DFT results

BaGa4Pd4 [#87] | r2SCAN | mean Bader basin volume (Ba): 28.2 Å³ | mean Bader basin volume (Pd): 20.2 Å³ | mean Bader basin volume (Ga): 16.7 Å³
Au3CaSb [#14] | r2SCAN | mean Bader basin volume (Ca): 13.0 Å³ | mean Bader basin volume (Au): 24.1 Å³ | mean Bader basin volume (Sb): 24.7 Å³